compound  symmetry  system  functional  remark  result
Co9GdSi2  I41/amd  -  GAM  -  mean density of states in a window of roughly ±0.4 eV centred on EF 1.176 states/eV per atom; spin polarization around the Fermi energy -60.91 %; maximum spin magnetic moment on a single atom 6.611 μB
CoFeMnTi  F-43m  -  DFT-PBEsol  -  θD from the mean sound velocity 508.8 K
Al3GaIn2Sb6  P-4m2  -  DFT-r2SCAN  -  lattice constant a 4.450 Å; c 18.88 Å
Rh4MgGe6(001)  I-42m  t_film = 9.0 Å  rev-vdW-DF2  -  computed energy band gap 0.00 eV
SnCs2Cl2At2  I4/mmm  -  SG4  -  computed largest spacing between adjacent energy levels near the Fermi level 1.443 eV; computed ε(lowest unoccupied) − ε(highest occupied) 1.443 eV
Ni6Pt2LaCaB2  P6/mmm  neutral B antisite on the Pt site (B_Pt), 36 atoms per supercell, pure elements as reference  SevenNet-l3i5 (machine-learned potential)  -  E_f 1.66 eV
LaRh3Ga2  P6/mmm  Sr substituting for La, 1 in 6  DFT-HSE06  -  mean density of states in a window of roughly ±0.4 eV centred on EF 0.383 states/eV per atom
YMoN3  P21/m  (110) surface, 11.9 Å film  r2SCAN+rVV10  -  surface energy σ 1.12 J/m2
BiNa2SbTe4  P2/m  neutral Te vacancy defect (v_Te) (next to 2 Bi, 3 Na and 1 Sb), 32 atoms per supercell, pure elements as reference  DFT-r2SCAN  -  E_f 2.02 eV
PdCo6  R-3m  Ir replacing Co (Ir_Co) (site 1 of 3), with 16.7% iridium  optB86b-vdW  -  mean density of states in a window of roughly ±0.4 eV centred on EF 1.251 states/eV per atom; spin polarization around the Fermi energy -44.55 %; net μ_spin per cell 8.772 μB; maximum spin magnetic moment on a single atom 1.737 μB
V2Sr3AsO7  Cm  dopants on nearby sites  PBEsol0  doubtful: it includes the strain energy of another functional's geometry  defect–defect interaction energy (negative if attractive) -3.002 eV
NiMnCl6  P-31m  neutral Cl self-interstitial (Cl_i), 24 atoms per supercell, pure elements as reference  PET-OMat-S (machine-learned potential)  doubtful: it includes the strain energy of another functional's geometry  E_f 1.30 eV
MnTl2GeCl6(10-10)  R-3  t_film = 8.3 Å  DFT-HSE06  not the ground state; doubtful: the cells may differ in a second way, such as a distortion that only some of them made, so their differences needn't come from the stated change  computed energy band gap 4.26 eV
Y3Au2Ag3  P-62m  (10-10) surface, 19.1 Å film  r2SCAN+SOC  -  mean density of states in a window of roughly ±0.2 eV centred on EF 0.615 states/eV per atom
Zr4Hf4Sc3(110)  Immm  t_film = 7.7 Å  HSE03  -  mean density of states in a window of roughly ±0.2 eV centred on EF 1.316 states/eV per atom
Al2Co3Si  P4/mmm  Ga replacing Al (Ga_Al), 1-in-8 replacement  MACE-MPA-0 (machine-learned potential)  -  substitution energy E_sub 0.67 eV